DFT results

Calculations on intermetallic YMnTl [P6̄2m, no. 189] with DFT (r2SCAN) yield a mean atomic volume of 24 Å³ per atom.
Calculations on CaCd(CO₃)₂ [R32, no. 155] with DFT (r2SCAN) yield a mean atomic volume of 12 Å³ per atom.